Task: estimate the HISS result for an As dangling bond (backed by one Al, one Ga and one In) with added Cl near the interface of Al2O3 on As-terminated In0.5Ga0.5As(001) (0.8 Å into the In0.5Ga0.5As from interface 2, the lower As-terminated (001) face of In0.5Ga0.5As against Al2O3) (remark: one site in one model; a lower structure may be missing; the passivant doesn't stay bonded at the defect; includes a wider rearrangement of the stack; the defect moves or rebonds away from this site; the same calculation in HSE06 missed its lab check).
Answer: defect transition level (-1/-2) above EV of In0.5Ga0.5As 0.33 eV